We ran rev-vdW-DF2 on EtSH adsorbed on bare TiN(100) (coverage 0.86 per nm², intact) and found that its shortest bond from adsorbate S to surface Ti is 2.68 Å.